| Formula | Space group | Case | Theory | Remark | Result |
|---|---|---|---|---|---|
| MnGa4 | #229 | Ga interstitial migration, path: the easiest | r2SCAN on a learned potential's paths | - | activation energy for migration 0.43 eV |
| orthorhombic SZO | #62 | Zr self-interstitial, at the defect's most favorable μ limit | r2SCAN with HSE06 band edges | further charges may be stable | defect formation energy at the valence band maximum (q = +4) -11.24 eV; defect formation energy at the valence band maximum (q = +3) -7.01 eV; defect formation energy at the valence band maximum (q = +2) -2.87 eV; defect formation energy at the valence band maximum (q = +1) 1.60 eV; defect formation energy at the valence band maximum (q = 0) 6.83 eV |
| FeB-type TiSi | Pnma | dilute Sb solute | r2SCAN | it replaces Si | ΔH_sol at saturation 1.51 eV; volume change 10.6 Å³ per solute atom |
| Ba3SrRu2O9 | #15 | - | r2SCAN | - | formation energy per atom -2.3 eV atom⁻¹ |
| Hf2(CN2)N2 | P-3m1 | N vacancy, site 2d at 1/3 2/3 0.61 | DD-RSH-CAM | further charges may be stable | (3+/2+) thermodynamic transition level above the valence band edge 1.35 eV; (3+/2+) thermodynamic transition level below the conduction band edge 2.64 eV; (2+/+) thermodynamic transition level above the valence band edge 1.78 eV; (2+/+) thermodynamic transition level below the conduction band edge 2.20 eV; (+/−) thermodynamic transition level above the valence band edge 3.42 eV; (+/−) thermodynamic transition level below the conduction band edge 0.56 eV |
| BaSr(O2)2 | #12 | (100) surface, 2 O termination above BaSr, from the bulk band edges | r2SCAN | - | E_vac − E_CBM 1.3 eV |
| Ga3AlN4 | #215 | Ga-on-Al antisite, at the defect's most favorable μ limit | r2SCAN with HSE06 band edges | - | defect formation energy at the valence band maximum (q = 0) 0.04 eV |
| HfZrO4 | Pc | W on Hf's site next to a vacancy of Hf, an ordered alloy | HSE06 | W_Hf–v_Hf(-5) may not be converged; W_Hf–v_Hf can rearrange into a lower defect; a level of W_Hf–v_Hf may be missing | metastable (5−/6−) thermodynamic transition level above the valence band edge 5.44 eV; metastable (5−/6−) thermodynamic transition level below the conduction band edge 0.14 eV |
| high-temperature monoclinic bismuth phosphate | - | Sn dopant on a Bi site, at the defect's most favorable μ limit | r2SCAN with HSE06 band edges | further charges may be stable | defect formation energy at the valence band maximum (q = +1) -1.02 eV; defect formation energy at the valence band maximum (q = 0) 1.38 eV; defect formation energy at the valence band maximum (q = -1) 3.72 eV |
| kesterite Ag2ZnGeSe4 | - | Ge-on-Zn antisite, at the defect's most favorable μ limit | r2SCAN with HSE06 band edges | further charges may be stable | energy of defect formation with the Fermi level at the gap centre 0.75 eV |
| rock-salt quicklime | - | La dopant on a Ca site, at the defect's most favorable μ limit | r2SCAN with HSE06 band edges | further charges may be stable | defect formation energy at the valence band maximum (q = +1) -3.71 eV; defect formation energy at the valence band maximum (q = 0) 1.56 eV |
| LiGaSi2O6 clinopyroxene | #15 | F dopant on an O site, Wyckoff position 8f (0.13, 0.26, 0.67) | r2SCAN with HSE06 band edges | The perfect crystal gains by a distortion that a defect or a carrier set off in another calculation, so it is probably unstable at 0 K, and these numbers are for the undistorted form | ZPL for capture of a valence-band hole (initial charge state 0) 5.15 eV; Franck–Condon relaxation energy on hole trapping by the 0 charge state 1.99 eV; mean phonon energy of the q → q + 1 hole-capture transition with q = 0 63 meV; lower limit on the Huang–Rhys factor for hole capture by a center of charge 0 31.7; ΔEb (classical, nonradiative hole capture, q = 0) 1.25 eV; peak emission energy Eem for hole capture at charge 0 (if radiative) 3.16 eV |